Calculated properties

We ran optB88-vdW//rev-vdW-DF2 on the reaction Ru(CH2CHCHCH2)(PhEt)(g) + H2(g) → Ru(s) + PhEt(g) + 2 C2H4(g) (PhEt: ethylbenzene) (remark: this method missed its lab check, putting depositions too far uphill) and found that its ΔE_elec of reaction is -0.98 eV, its Gibbs reaction energy at 200 °C, all gases at 1 bar each is -1.93 eV, its Gibbs reaction energy at 300 °C, all gases at 1 bar each is -2.15 eV and its Gibbs reaction energy at 400 °C, all gases at 1 bar each is -2.36 eV.
We ran RPBE//rev-vdW-DF2 on an adlayer of atomic Cl on Al-terminated RuAl(100) (1.07 nm² cell) (remark: not checked against measurements; the surface itself rearranges; at best metastable in rev-vdW-DF2) and found that its integral formation energy per adsorbate at 12.1 nm⁻², referred to gaseous Cl2 is -1.29 eV.
When (Al, Ge)-codoped Pbcn HfO2 with 12.5% Al and 6.25% Ge on the cation sublattice and 3.12% compensating vacancies on the O sublattice (no applied stress, one SQS realization with cell contents Hf26Al4Ge2O62) is calculated with r2SCAN+rVV10 (remark: not checked against measurements; the polar phase is strongly distorted), the relative energy (polar Pca2_1 phase = 0) is 5.4 meV per formula unit.
We ran RPBE on Nb (Im-3m, No. 229) ((001)[100] shear loading, all other σ_ij = 0) (remark: not checked against measurements; the crystal gives way abruptly) and found that its critical engineering shear strain at the stress peak is 29.8 %.
When an O atom (of a hydroxyl; neighbours Zn at 1.98 Å (which has 4 O), In at 2.19 Å (5 O), In at 2.53 Å (6 O); H at 0.970 Å; 0.97 Å from the defect) at interstitial H (charge +1; as a hydroxyl; nearest metals Zn at 2.3 Å, In at 2.6 Å, In at 2.8 Å, Ga at 2.8 Å and Zn at 3.3 Å) in amorphous In-Ga-Zn-O (In:Ga:Zn = 1:1:2) (1 eV smearing, energy calibration from the experimental ZnO peak position) is calculated with r2SCAN with a full core hole (remark: not checked against measurements; a learned potential made the glass), the oxygen K-edge photoabsorption cross section at peak 1 of 3 is 1.60 Mb, the O K-edge XAS peak cross-section (peak 2 of 3) is 0.78 Mb and the O K-edge absorption cross section at the 3rd of 3 peaks is 0.51 Mb.
When Mo at the Σ11 (113)[1-10] symmetric tilt grain boundary in fcc Ir (one solute atom per 0.86 nm²) is calculated with r²SCAN (remark: this method missed its lab check), the lowest segregation energy, referenced to a substitutional site in bulk Ir (negative values favour segregation) is -0.04 eV.
We ran ωB97M-V//ωB97X-D3(BJ) on the gas-phase ion-pair formation e⁻ + Si(NMe2)2 → Si(NMe2)⁺ + NMe2⁻ + e⁻ (remark: not checked against measurements) and found that its thermochemical threshold at 0 K is 9.36 eV.
When an extra Ru atom in amorphous SiOₓ with x = 1.5 (mean over cells' lowest sites) is calculated with r²SCAN (remark: not checked against measurements; the glass is a bond-switching model; inside a band), the (2+/1+) level relative to the valence band maximum is -0.37 eV.
When the surface step AlH2(N(CH3)3)* → AlH(N(CH3)3)* + H* on the Al-terminated Al3Ti(110) surface is calculated with rev-vdW-DF2 (remark: this method puts whole depositions too far uphill), the reaction energy E_rxn, non-interacting separate adsorbates is 0.18 eV.
We ran r2SCAN+rVV10 on an inhibitor layer of butanal (bound by butanal → C4H7O* + H*) on clean C54-TiSi2(001) surface (simulation cell cross-section 1.57 nm²) (remark: this method missed its lab check on layers' densities and losses; the slab has a lower form) and found that its incremental reaction energy per molecule from 0 to 0.6 molecules per nm² is -2.01 eV, its incremental reaction energy per molecule from 0.6 to 1.3 molecules per nm² is -2.30 eV, its incremental reaction energy per molecule from 1.3 to 1.9 molecules per nm² is -1.90 eV, its incremental reaction energy per molecule from 1.9 to 2.6 molecules per nm² is -1.48 eV, its incremental reaction energy per molecule from 2.6 to 3.2 molecules per nm² is -1.45 eV and its incremental reaction energy per molecule from 3.2 to 3.8 molecules per nm² is -0.94 eV.
When MoCl5⁺ → MoCl4⁺ + Cl (gas phase) is calculated with ωB97M-V//ωB97X-D3(BJ) (remark: not checked against measurements), the ΔE of dissociation at 0 K is 1.19 eV.
We ran RPBE//rev-vdW-DF2 on SiI3CH2CHCH2 adsorbed on Si-terminated CoSi2(111) (remark: the same calculation in rev-vdW-DF2 missed its lab check) and found that its surface binding energy of the adsorbate, E_b (negative if bound) is 0.40 eV and its formation energy relative to CH4(g), SiH4(g), HI(g) and H2(g) is 1.88 eV.
When SiF4* dissociation to SiF3* + F* over F-precovered (14.5 nm⁻²), Si-terminated tetragonal MoSi2(112) (cell cross-section 1.24 nm^2) is calculated with RPBE//rev-vdW-DF2 (remark: not checked against measurements; the surface itself rearranges; the layer rearranges into a lower form than its reference; the layer rearranges into a higher form than its reference, and a lower one may exist; an adsorbed state may be short-lived; the layer has a lower arrangement that the search missed; may include a further rebuilding of the surface), the reaction energy E_rxn, non-interacting separate adsorbates is 1.93 eV.
When Si-Br hydrolysis (aq., H3PO4-assisted, Si(SiH3)3-Br cluster for post-halogen-etch Si) (extra explicit waters: 3, etchant: 1 M, mechanism: associative) is calculated with LC-ωPBE-D3(BJ)/SMD//B3LYP-D4 (remark: this method missed its lab check; the change with temperature is unreliable; rough, as its top isn't a saddle), the log₁₀(k_TST/s⁻¹) per bond (80 °C, [etchant] = 1 M) is 5.7 and the log₁₀(k_TST/s⁻¹) per bond (160 °C, [etchant] = 1 M) is 5.4.
We ran PBE0-D3(BJ)//ωB97X-D3(BJ) on the gas-phase dissociative ionization e⁻ + MoCl3(NMe2) → MoCl3⁺ + NMe2 + 2 e⁻ (remark: not checked against measurements) and found that its thermochemical threshold at 0 K is 11.78 eV.
We ran r²SCAN on an added B atom in a-Ta36Si14N50 (inserted into the largest voids, then relaxed, average over sites) (remark: a learned potential made the glass) and found that its net Bader charge on B in the relaxed resting position is 0.72 e, its volume assigned to boron at rest by Bader partitioning of the charge density is 6.8 Å3, its on-site magnetic moment of boron in its relaxed configuration is 0.0 μ_B and its nearest-neighbor distance of B in the relaxed structure is 1.45 angstrom.
When HfBe2 (P6/mmm) (r2SCAN structure) is calculated with r2SCAN with spin–orbit coupling + Boltzmann transport with a constant mean free path (remark: the same calculation in r2SCAN missed its lab check; the lattice has imaginary phonons at 295 K in one or more functionals), the 295 K ordinary Hall coeff. (low field, B along a, − for electrons, + for holes) is 0.638 ×10⁻¹⁰ m³/C, the normal Hall coefficient at 295 K in a weak magnetic field parallel to c (negative for n-type conduction) is 3.14 ×10⁻¹⁰ m³/C and the direction-averaged ordinary low-field Hall coefficient R_H at 295 K (negative for electrons) is 1.47 ×10⁻¹⁰ m³/C.
We ran dielectric-dependent range-separated hybrid r2SCAN on 2V_S (adjacent, same sublayer) in free-standing monolayer 1T-ZrS2 (remark: a further charge may be stable) and found that its favored charge state with the Fermi energy at the gap centre is 2 e, its upper end of the range of stable charges is 2 e and its most negative stable charge state is 0.00 e.
We ran PBEsol on HSE06 geometries on interstitial H (charge +1; 5.4 Å into the Al0.25Ga0.75N from the interface at the Ga face (0001) of GaN; nearest its centre are H at 0.0 Å, N at 1.0 Å and Ga at 1.9 Å) in a stack of pseudomorphic Al0.25Ga0.75N on GaN(0001) (remark: atoms' shifts narrowly missed their lab check; one small model of the interface; the alloy is an ordered stand-in) and found that its defect-induced initial-state N 1s core-level shift for one atom 1.0 Å from the defect center is 0.74 eV, its defect-induced initial-state Ga 2p core-level shift for one atom 1.9 Å from the defect center is 1.17 eV, its mean defect-induced chemical shift of the gallium 2p binding energy (initial state, 2 atoms at 2.4 Å from the defect centre) is 0.36 eV, its defect-induced initial-state Al 2p core-level shift for one atom 2.4 Å from the defect center is 0.33 eV, its mean defect-induced chemical shift of the nitrogen 1s binding energy (initial state, 2 atoms at 2.6 Å from the defect centre) is 0.59 eV and its defect-induced initial-state N 1s core-level shift for one atom 2.7 Å from the defect center is 0.58 eV.
We ran rev-vdW-DF2 on Mo(110) with adsorbed TaCl5 and no other surface species or termination layer (molecularly adsorbed at 0.89 per nm²) (remark: the same calculation in r2SCAN+rVV10 missed its lab check; at best metastable, as a reacted form is lower in r2SCAN+rVV10) and found that its adsorption energy, negative when adsorption is favourable is -4.03 eV.
We ran DD-RSH-CAM on Co on Ge's site in zinc-blende GeSi (F-43m) and found that its nearest-neighbour Co–Si distance, charge state 0 is 2.41 angstrom, its off-center distance of the Co dopant, charge state 0 is 0.03 angstrom, its nearest-neighbour Co–Si distance, charge state -1 is 2.37 angstrom, its off-center distance of the Co dopant, charge state -1 is 0.02 angstrom, its nearest-neighbour Co–Si distance, charge state -2 is 2.36 angstrom and its off-center distance of the Co dopant, charge state -2 is 0.02 angstrom.
When a single Co adatom at a close-packed step of Cu(100) is calculated with r2SCAN+rVV10 (remark: this method missed its lab check on metal adatoms), the E_ad at the lower side of the step edge (isolated-atom reference, negative = stable) is -3.929 eV.
When an In atom (bonded to 4 O; to 6 O without the defect; 2.98 Å from the defect) at an O vacancy holding two H (charge 0; as two H on metals; the missing O was bonded to 3 In and 1 Zn; nearest metals In at 2.1 Å, In at 2.1 Å, In at 2.1 Å, In at 3.3 Å and In at 3.8 Å) in amorphous In-Ga-Zn-O (In:Ga:Zn = 4:1:1) is calculated with r²SCAN (remark: not checked against measurements; a learned potential made the glass; includes a lasting rearrangement of the glass; with the core hole its sign may differ), the initial-state chemical shift of the In 1s binding energy from its mean in the defect-free film is 0.30 eV and the change in the atom's initial-state In 1s binding energy on introducing the defect is 0.15 eV.
When the reaction C3H9OSi* + H2 → C3H10OSi + H* at a full inhibitor layer of hexamethyldisilazane (bound by SiMe3(NHSiMe3) + H* → SiC3H9* + SiC3H11N; 2.7 per nm²) on amorphous Al2O3 with 7.2 OH per nm² (1.11 nm² cell) is calculated with r2SCAN+rVV10 (remark: this method missed its lab check on layers' densities and losses; one patch of a glass that a learned potential made; the slab has a lower form), the activation energy from the adsorbed state is 1.63 eV, the energy of the transition state with respect to the separated reactants is 1.57 eV, the reaction energy to the adsorbed products, relative to the separated reactants is 0.97 eV, the reaction energy to the fully separated products, referenced to the separated reactants is 2.24 eV and the product desorption energy is 1.27 eV.
When an O vacancy holding one H (charge 0; as H on metal; the missing O was bonded to 1 Ga and 3 Zn; nearest metals Zn at 1.4 Å, Ga at 1.8 Å, Ga at 3.2 Å, Zn at 3.4 Å and Ga at 3.6 Å) in amorphous In-Ga-Zn-O (In:Ga:Zn = 1:3:2) is calculated with HSE06 on r2SCAN geometries (remark: not checked against measurements; a learned potential made the glass; this form is never the stable one in HSE06), the overall ESR hyperfine broadening from In, Ga and H nuclei (standard deviation σ) is 64.2 mT, the RMS field spread σ_B of the whole In, Ga and H EPR hyperfine pattern about its center of gravity (largest single-nucleus contribution excluded) is 3.7 mT and the spin-density participation ratio normalised to a cell of about 170 atoms is 0.031.
When Re on Si's site in β-Si3N4 (P63/m) is calculated with r²SCAN (remark: the spin is unsure), the on-site magnetic moment of Re in the +2 charge state, integrated over the PAW sphere is 0.73 μ_B, the on-site magnetic moment of Re in the +1 charge state, integrated over the PAW sphere is 1.45 μ_B, the on-site magnetic moment of Re in the 0 charge state, integrated over the PAW sphere is 0.77 μ_B and the on-site magnetic moment of Re in the -4 charge state, integrated over the PAW sphere is 0.57 μ_B.
We ran HSE06 on r2SCAN geometries on a Ga atom (bonded to 4 O; 3.51 Å from the defect) at interstitial H (charge -1; as H on metal; nearest metals Zn at 1.6 Å, Zn at 1.7 Å, Ga at 2.5 Å, Ga at 2.8 Å and In at 3.5 Å) in InGaZnO4 with an amorphous structure (remark: such values missed their lab check; a learned potential made the glass; usually not the lowest form at this charge; includes a lasting rearrangement of the glass) and found that its ⁷¹Ga quadrupole coupling C_Q (eQV_zz/h) is 18.6 MHz.
When Y on Mg's site in MgO (Fm-3m) (charge +1, no free-carrier scattering, 1e20 defects/cm³) is calculated with r2SCAN + T-matrix and Boltzmann transport (remark: this method missed its lab check on dopants that give free carriers; the defect's scattering is probably a little low), the phonon thermal conductivity at 300 K with mean free paths limited to 20 nm by boundary scattering is 16.0 W/m-K, the phonon thermal conductivity at 300 K with mean free paths limited to 100 nm by boundary scattering is 24.2 W/m-K and the phonon thermal conductivity at 300 K with mean free paths limited to 1000 nm by boundary scattering is 32.0 W/m-K.
When copper substituting for silicon (CuSi) in Si2N2O (Cmc21, No. 36) (ground-state configuration in each charge state) is calculated with HSE06 (remark: the supercell may bias an open shell's anisotropy; not checked against measurements), the defect level E(-2/-3) − E_v, hydrostatic strain with ΔV/V₀ = -1.5% is 5.635 eV, the defect level E(-2/-3) − E_v, hydrostatic strain with ΔV/V₀ = +1.5% is 5.548 eV, the defect level E(-2/-3) − E_v, (001) biaxial strain of -2% is 5.628 eV, the defect level E(-2/-3) − E_v, (001) biaxial strain of +2% is 5.506 eV, the (-2/-3) charge transition level above the VBM at -1% strain under uniaxial stress along [100] is 5.610 eV and the (-2/-3) charge transition level above the VBM at +1% strain under uniaxial stress along [100] is 5.566 eV.
When the reaction Ru(EtCp)2 → C14H17Ru* + H* (by C-H scission, and then H2O leaves to the gas; Ru(EtCp)2 = bis(ethylcyclopentadienyl)ruthenium) at a full inhibitor layer of aniline (bound by aniline + OH* → C6H6N* + H2O; 3.6 per nm²), less one molecule per cell, on wurtzite CoO(0001) with 5.7 bridging OH per nm² (a model of cobalt's native oxide) (1.40 nm² cell) is calculated with r2SCAN+rVV10 (remark: an unconfirmed saddle; the reference layer relaxed to a lower form), the q_B(reacting Co, TS) from Bader charge analysis is 1.20 e, the q_B(reacting O, TS) from Bader charge analysis is -1.22 e, the q_B(reacting C, TS) from Bader charge analysis is -0.47 e and the q_B(reacting H, TS) from Bader charge analysis is 0.49 e.
We ran DD-RSH-CAM on the molybdenum interstitial (Mo_i) in Dy2O3 (Ia-3, No. 206) (remark: a lower state may be missing; less sure for a partly filled d or f shell; the host's gap may be too wide; this method missed its lab check) and found that its (5+/4+) level relative to the valence band maximum is 1.66 eV, its (5+/4+) level's depth below the conduction band minimum is 5.08 eV, its (4+/3+) level relative to the valence band maximum is 2.09 eV, its (4+/3+) level's depth below the conduction band minimum is 4.65 eV, its (3+/2+) level relative to the valence band maximum is 3.91 eV and its (3+/2+) level's depth below the conduction band minimum is 2.83 eV.
When the band of the bend of SiH bonded to three Si (2 modes per cell) at the reacting site after the step H2O(g) → OH* + H* (at the two atoms of one dimer (bare Si and bare Si)) on clean (2 × 1) Si(001) surface (supercell cross-section 2.4 nm²) is calculated with GGA-PBEsol (remark: not checked against measurements; the product may have lower forms), the IR intensity per cell from the dynamic dipole normal to the surface is 0.5 km/mol.